First-principles data

Formula & Symmetry & Case & Method & Result \\
\hline
Y3Au2Ga & P4/mmm & neutral Y interstitial, 24-atom cell & DFT (PBEsol) & density of states within about 0.4 eV of the Fermi energy 0.629 states/eV per atom \\
AgInSn2 & P4/mmm & Pb substituting for Ag, 1 in 9 & HSE06 hybrid DFT & density of states within about 0.4 eV of the Fermi energy 0.373 states/eV per atom \\
Ti2NAs & P63/mmc & Pb substituting for Ti, 1 in 16 & DFT (PBEsol) & density of states within about 0.4 eV of the Fermi energy 0.464 states/eV per atom \\
Pd$_5$Ti$_3$ & P4/mmm, #123 & - & HISS & density of states within about 0.4 eV of the Fermi energy 0.446 states/eV per atom \\
AlAu$_2$BaSn & P4/nmm, #129 & neutral vacant Sn site, calculated in a cell of 30 atoms & HSEsol & density of states within about 0.4 eV of the Fermi energy 0.397 states/eV per atom \\
C14 Laves phase Ni$_2$U & - & neutral vacant Ni site (site 2 of 2), calculated in a cell of 36 atoms & DFT (PBEsol) & density of states within about 0.4 eV of the Fermi energy 1.823 states/eV per atom; spin polarization P close to the Fermi level 22.34 %; total spin magnetic moment of the cell 14.39 μ_B; maximum spin magnetic moment on a single atom 1.061 μ_B \\
Ba2AuZn3 & Fmmm & - & DFT (PBEsol) & density of states within about 0.4 eV of the Fermi energy 0.672 states/eV per atom \\
Hf$_6$In$_2$Ru & P$\bar{6}$2m, #189 & Ga-on-In substitution, 1 out of 6 & HSE06 hybrid DFT & density of states within about 0.4 eV of the Fermi energy 0.754 states/eV per atom \\
AuBiMg$_2$Pd$_4$ & R$\bar{3}$m, #166 & - & HSEsol & density of states within about 0.4 eV of the Fermi energy 0.301 states/eV per atom \\
AgAl & I4mm, #107 & neutral vacant Ag site (site 2 of 4), calculated in a cell of 24 atoms & r2SCAN+D3(BJ) & density of states within about 0.4 eV of the Fermi energy 0.345 states/eV per atom \\
ordered SrTa$_{0.5}$Nb$_{0.5}$O$_3$ & P4/mmm, #123 & neutral vacant O site (next to 1 Nb and 1 Ta), calculated in a cell of 30 atoms & HSE12s & density of states within about 0.4 eV of the Fermi energy 0.207 states/eV per atom \\
Al$_3$CoNi$_2$Ru$_2$ & R3m, #160 & neutral vacant Ru site (8-fold site), calculated in a cell of 32 atoms & r2SCAN meta-GGA & density of states within about 0.4 eV of the Fermi energy 0.468 states/eV per atom; spin polarization P close to the Fermi level -26.92 %; total spin magnetic moment of the cell 11.22 μ_B; maximum spin magnetic moment on a single atom 2.186 μ_B \\